Calculated properties

- the reaction SiCl2I2* → SiClI2* + Cl* on Si-terminated ZrSi2(021) (axes c < a < b): RPBE//rev-vdW-DF2 (remark: not checked against measurements) reaction energy with each species adsorbed separately -1.33 eV
- IrO2 in P42/mnm, S migration by the interstitial mechanism, at rest S takes a site of O and pushes that atom out, in the fastest direction, along [001], under 1 bar of S2, as if the solution stayed dilute and no compound formed: r²SCAN + harmonic transition-state theory (remark: not checked against measurements) log₁₀ of the permeability Φ (atoms m⁻¹ s⁻¹) at 100 °C -52.8, log₁₀ of the permeability Φ (atoms m⁻¹ s⁻¹) at 400 °C -21.6, log₁₀ of the permeability Φ (atoms m⁻¹ s⁻¹) at 800 °C -7.1
- (OH + H)/AlN(10-10) (1 OH per top Al site, 1 H per top N site), etch step *Al + *NH + HF(g) + HF(g) → *Al-F + *NH-H + HF(g) (HF splitting its H-F bond over Al and NH, with a second HF as the proton's relay), periodic slab with a lateral area of 0.93 nm²: rev-vdW-DF2//r²SCAN+rVV10 (remark: not checked against measurements; a higher saddle may lie on the way; other bonds change too; the saddle covers only a later part of the step; the saddle covers only part of the step; the surface is metastable, as it has a lower form) transition-state energy relative to the adsorbed products 0.02 eV
- isolated W atom adsorbed at the B-type ledge of Pd(111) (triangular microfacet geometry): RPBE (remark: the same calculation in r2SCAN+rVV10 missed its lab check on metal adatoms; the adatom is metastable, as it's lower once it enters or rearranges the surface; the slab's magnetism may be an artefact) adsorption energy at the base of the step, with respect to an isolated atom (negative means binding) -6.303 eV
- (2×1)-reconstructed Ge(100) carrying one I on every dimer atom, etch step (*Ge)2(*GeI)GeI + HF(g) → (*Ge)2(*GeI)GeF + HI(g) (HF replacing I), lateral cell area of 1.28 nm²: transition-state theory on rev-vdW-DF2//r²SCAN+rVV10 (remark: r2SCAN+rVV10 missed its lab check on barriers) log10 of the rate per vacant site in s⁻¹ for barrier crossing from the gas phase, 1 Torr and 25 °C -10.5, log10 of the rate per vacant site in s⁻¹ for barrier crossing from the gas phase, 1 Torr and 250 °C -4.7, log10 of the rate per vacant site in s⁻¹ for barrier crossing from the gas phase, 1 Torr and 600 °C -1.5, log10 k (k in s⁻¹) at 25 °C, starting from the adsorbed state -4.3
- tungsten silicide (WSi2) in I4/mmm, no. 139, sulfur trapped by the tungsten vacancy, S coordinated by 5 Si: r2SCAN meta-GGA (remark: rough, from a coarse k-mesh) trace of the relaxation volume tensor 7.1 Å³
- SiC in F-43m, in biaxial tension in (110), equal strains in the plane, free along its normal: r2SCAN meta-GGA ρv² of the softest acoustic branch as q → 0 (ε_biaxial = 14%) 44.4 GPa
- a free-standing (111) film of 6 cation layers cut from polar orthorhombic (Pca21) HfO2, polar axis c, with 1 × (OH⁻ added on the positive face and H⁺ added on the negative face), doped with 2 Al for Hf and 1 O vacancy per 45 Å² cell, dopants in the outermost cation layer at the polarization's negative face: r²SCAN+rVV10 (remark: not checked against measurements; includes a lasting rearrangement of the host) average effective coordination number (ECN) of aluminum atoms 4.0, mean Al bond distance 1.790 angstrom, mean net atomic charge of Al from Bader analysis 2.48 e, shortest Al–Al distance 2.97 angstrom, min. V_O–Al spacing 2.58 angstrom, mean change of the bond vectors well away from the dopants 0.00 angstrom
- As vacancy close to the interface between Al2O3 and the As-terminated GaAs(001) surface, at 0.7 Å into GaAs off interface 1, the As-terminated GaAs (001) upper face bordering Al2O3, with bonds to 2 Al and 2 Ga: r2SCAN meta-GGA (remark: one site in one model; includes a wider rearrangement of the stack; the defect moves or rebonds away from this site; the same calculation in HSE06 missed its lab check) thermodynamic charge transition level ε(0/-1) referenced to the GaAs valence band maximum 0.16 eV
- OH-terminated amorphous SiO2 (4.1 OH nm⁻²), band of the antisymmetric deformation of CH3 bonded to N (2 modes per cell) at the reacting site after the step O-H* + (O)2Hf(NEtMe)2* → (O)3Hf(NEtMe)* + HNEtMe (earlier: Hf(NEtMe)4 binds at O-H and loses NEtMe as HNEtMe, then the grafted group loses NEtMe as HNEtMe to another O-H), lateral cell size 1.5 nm²: rev-vdW-DF2 (remark: not checked against measurements; one small patch, and a learned potential made the glass; the product may have lower forms) absolute IR intensity A per cell (E-field perpendicular to the surface) 2.0 km/mol
- Al(111) surface, no adsorbates or surface termination groups, reaction TiCl3* → TiCl2* + Cl* (further dissociation; following TiCl4 → TiCl3* + Cl*; the grafted Ti is bonded to three Al of the surface), 1.10 nm² slab cell: rev-vdW-DF2//r²SCAN+rVV10 (remark: not checked against measurements) E_rxn 0.52 eV
- cerium-doped Hf0.5Zr0.5O2, antipolar orthorhombic phase (Pbca), dopant concentration 12.5% of cation sites, in-plane lattice fixed to the polar phase's (111) plane at +2% biaxial strain, most stable orientation of this phase, one Hf14Zr14Ce4O64 special quasirandom structure: r2SCAN meta-GGA (remark: not checked against measurements) total energy relative to the ferroelectric orthorhombic (Pca2_1) film 7.9 meV per formula unit
- gas-phase ligand exchange Ti(CH3)CpCl2 + Al(CH3)3 → Ti(CH3)2CpCl + Al(CH3)2Cl: CCSD(T)//ωB97X-D3(BJ) (remark: not checked against measurements) enthalpy of reaction at 298 K 15.3 kJ mol⁻¹
- amorphous GaZnO_x (Ga/Zn = 1/2), Zn atom (bonded to 4 O; 3.90 Å from the defect) at an O vacancy holding one H (charge +1; as H on metal; the missing O was bonded to 1 Ga and 3 Zn; nearest metals Zn at 1.7 Å, Zn at 2.3 Å, Zn at 2.5 Å, Zn at 2.6 Å and Ga at 3.3 Å): r2SCAN meta-GGA (remark: such values missed their lab check; a learned potential made the glass; includes a lasting rearrangement of the glass) ⁶⁷Zn quadrupolar coupling constant C_Q -37.6 MHz, EFG asymmetry parameter η 0.88
- rutile TiO2 in P42/mnm, vanadium (V, which isn't a vacancy) on Ti's site, charge -1, spin 1, about D2h symmetry, nucleus: Ti with 6 O at 1.89 to 2.00 Å, 2.92 Å from the atom with the most spin, mean of 2 alike: DD-PBE0 on HSE06 geometries (remark: hardly checked against measurements for such a metal) isotropic part of the ⁴⁷Ti hyperfine tensor -1.10 MHz, dipolar hyperfine constant T for ⁴⁷Ti (A∥ = a_iso + 2T) -0.04 MHz
- H3PO4-mediated Sc–O bond scission in the Sc2O3 model cluster Sc(OH)2(H2O)-OSc(OH)2(H2O) in water, 3 extra explicit H2O, [etchant] = 1 M, incoming ligand coordinates to the metal first: LC-ωPBE-D3(BJ)/SMD//B3LYP-D4 (remark: this method missed its lab check; includes the metal's uptake of water; the metal may hold too few waters; forms with a further bridge, which can be much lower, were left out) ΔG(separated reactants → TS2) for Sc–O bond cleavage with transfer of hydrogen at 25 °C -110.3 kJ mol⁻¹
- Si-I, substitutional Au impurity paired with the Mn interstitial (Au_Si–Mn_i), charge +1, spin 3/2, about C3v symmetry, nucleus: Si with 4 Si at 2.34 to 2.35 Å, 4.84 Å from the atom with the most spin, mean of 3 alike: DD-PBE0 on HSE06 geometries (remark: may be spin-contaminated; sensitive to the k-mesh; the isotropic part lacks core polarization) ²⁹Si isotropic hyperfine coupling constant -8.03 MHz, ²⁹Si dipolar hyperfine coupling T (A∥ = a_iso + 2T) -0.87 MHz
- zinc-blende InP in F-43m, no. 216, C substituting for P paired with antisite P on the In sublattice (C_P–P_In), charge +1, C3v symmetry, local vibrational mode: the 5th highest of 8 found about its light atoms, mostly of atoms other than the defect's P and C, in a phonon gap: r2SCAN meta-GGA (remark: further local modes may be missing) maximum single-atom fractional contribution to the kinetic energy of the mode among the 3 phosphorus atoms 2.33 Å from the defect's phosphorus atom 0.30, 2nd largest fractional contribution to the kinetic energy of the mode among the 3 phosphorus atoms 2.33 Å from the defect's phosphorus atom 0.29, fraction of the mode's kinetic energy on one P atom 2.33 Å from the defect P (3rd largest among 3 such atoms) 0.28
- Al(CH3)3 adsorbed on Al-terminated γ-TiAl(110) precovered with 3.7 CH3CH(CH3)O per nm², simulation cell of 1.37 nm² in the surface plane: optB88-vdW//rev-vdW-DF2 (remark: the same calculation in rev-vdW-DF2 missed its lab check on clean surfaces; an adsorbed state may be short-lived; it may split as it lands; the search may have missed a lower arrangement of the layer) adsorbate binding energy (negative = attractive) -0.52 eV
- titanium silicide (TiSi2) in Fddd, no. 70, free-standing [100] NW (diameter 2.03 nm), axes chosen so that a < b < c, 111-atom Ti37Si74 repeat unit: RPBE on rescaled r²SCAN geometries density of states at the Fermi level 0.525 states/(eV atom)
- corundum (Al2O3), Ru interstitial (Ru_i), charge +3, spin 1/2, about C1 symmetry, nucleus: Al with 6 O at 1.85 to 1.99 Å, 3.37 Å from the atom with the most spin, the lower in isotropic coupling's size of 2 such: PBEsol on HSE06 geometries (remark: the isotropic part lacks core polarization) ²⁷Al isotropic hyperfine coupling constant 8.75 MHz, ²⁷Al anisotropic hyperfine constant b (A∥ = a + 2b) 1.34 MHz
- an O vacancy near the interface of nitrided SiO2 on 4H-SiC(11-20), 0.6 Å into the amorphous SiO2 from interface 1, at a site bonded to 2 Si: r2SCAN meta-GGA (remark: one site in one model; one charge is only metastable; the defect moves or rebonds away from this site; the same calculation in HSE06 missed its lab check) Et − Ev (0/-2), 4H-SiC 3.62 eV, Et − Ev (-1/-2), 4H-SiC 3.00 eV
- amorphous InGaO_x (In/Ga = 1/2), In atom (with a share of the trapped electrons; neighbours O at 2.12, 2.21, 2.23, 2.34 and 2.41 Å; nearest metal In at 2.78 Å; 2.61 Å from the defect) at interstitial H (charge -1; as a hydroxyl; nearest metals Ga at 2.4 Å, Ga at 2.6 Å, In at 2.6 Å, Ga at 2.7 Å and In at 3.0 Å): LAK on r²SCAN geometries (remark: such values missed their lab check, which had only other elements; a learned potential made the glass; metals trap two of the electrons, and in HSE06 such forms are almost never as stable as charge +1) ¹¹⁵In C_Q 288 MHz, EFG asymmetry parameter η 0.83
- amorphous InGaZnO_x (In/Ga/Zn molar ratio 3/2/1), O atom (bonded to 1 In, 1 Ga and 1 Zn at 1.94 to 2.03 Å), undefected host, quenched structure no. 3: LAK on r²SCAN geometries (remark: such values missed their lab check; a learned potential made the glass) ¹⁷O NMR quadrupolar coupling parameter C_Q 3.44 MHz
- a Ge vacancy near the interface of SiO2 on Si0.5Ge0.5(001) strained to Si, 4.9 Å into the Si0.5Ge0.5 from interface 1, at a site bonded to 2 Ge + 2 Si: HSE06 hybrid DFT (remark: one site in one model; the defect moves or rebonds away from this site; its rebonding leaves an atom further out short of a bond) total spin magnetic moment (q = -2) 0.00 Bohr magnetons, smallest Si-Si interatomic distance across the vacant site (charge state -2) 2.38 angstrom
- layered hexagonal AlN alloyed with Mg and Hf (8.33% and 8.33% of the cation sublattice, respectively), flat layers imposed, +2% biaxial strain relative to the wurtzite phase's (0001) plane, one Al40Mg4Hf4N48 SQS cell: r²SCAN+rVV10 effective coordination of Al atoms 3.9, mean bond length around Al 1.885 angstrom, effective coordination of Mg atoms 4.5, mean bond length around Mg 2.030 angstrom, effective coordination of Hf atoms 4.5, mean bond length around Hf 2.038 angstrom
- monoclinic ZrO2 in P21/c, Ti on Zr's site next to interstitial F, charge -2, spin 1/2, about C1 symmetry, nucleus: O with 2 Zr at 2.04 to 2.07 Å, 1 Ti at 2.13 Å and 1 F at 2.30 Å, 2.13 Å from the atom with the most spin: r²SCAN on HSE06 geometries (remark: in a test radical the isotropic part was over 25% off the all-electron value) a_iso(¹⁷O) -0.47 MHz, uniaxial hyperfine constant b of the oxygen-17 nucleus (A∥ = a + 2b) -1.86 MHz
- single hydrogen solute atom on a substitutional site 3.8 Å below the (100) surface of iridium, H at the side of the vacancy, vacancy formation included: RPBE on rescaled rev-vdW-DF2 geometries (remark: the same calculation in rev-vdW-DF2 missed its lab check on pure metals; the real surface reconstructs, unlike this one) replacement energy of Ir by H, with ½ H2(g) as the H source and solid Ir as the Ir reservoir 1.97 eV
- hafnium zirconium oxide (HfZrO4) in Pc, no. 7, Al substituting for Zr paired with Ga substituting for Hf (Al_Zr–Ga_Hf), polar orthorhombic phase, Hf and Zr in alternate (001) planes, charge -1, spin 1/2, about C1 symmetry, nucleus: O with 2 Zr at 2.01 to 2.24 Å and 1 Hf at 2.13 Å, 2.63 Å from the atom with the most spin: HSE06 hybrid DFT (remark: this charge is never the stable one) a_iso(¹⁷O) -12.0 MHz, uniaxial hyperfine constant b of the oxygen-17 nucleus (A∥ = a + 2b) -9.75 MHz, eQV_zz/h at the ¹⁷O nucleus 1.63 MHz, EFG asymmetry parameter η 0.42, integrated spin magnetization in the atom's Voronoi volume 0.054 electrons, l = 0 projected spin population in the atom's PAW sphere 0.002 electrons
- amorphous InGaZnO_x (In/Ga/Zn molar ratio 1/1/4), O atom (bonded to 1 In, 1 Ga and 1 Zn; to 1 In, 1 Ga and 2 Zn without the defect; 3.85 Å from the defect) at interstitial H (charge +1; as a hydroxyl; nearest metals Zn at 2.4 Å, Ga at 2.4 Å, Zn at 2.6 Å, In at 2.7 Å and Ga at 2.8 Å): r2SCAN meta-GGA (remark: such values missed their lab check; a learned potential made the glass; includes a lasting rearrangement of the glass) ¹⁷O NMR quadrupolar coupling parameter C_Q 5.19 MHz, EFG asymmetry parameter η 0.59
- cubic In2O3, Se substituting for O (Se_O), overall spin moment 0 μB when the defect charge is +2, 1 μB when it is +1: DD-r²SCAN (remark: one charge is never the lowest (negative U); such values missed their lab check) lattice relaxation energy in charge state +2, starting from the relaxed structure of charge state +1 1.95 eV, Huang–Rhys factor in charge state +2, starting from the geometry of charge state +1 53, effective mode energy in charge state +2, one-dimensional +2/+1 configuration coordinate 35 meV, effective mode energy in charge state +1, one-dimensional +2/+1 configuration coordinate 22 meV
- C2H4 adsorbed on hydroxylated bixbyite Y2O3(111), with 3.1 bridging OH per nm², coverage 0.52 per nm², intact: r²SCAN+rVV10 surface preparation energy (distortion to the adsorption geometry) 0.03 eV, ΔE_def of the adsorbate 0.00 eV, interaction energy of the strained adsorbate and surface in the distortion/interaction analysis -0.52 eV, non-local van der Waals contribution to the adsorption energy -0.20 eV, zero-point vibrational energy difference upon adsorption 0.03 eV, maximum harmonic frequency of the adsorbate 3212 cm-1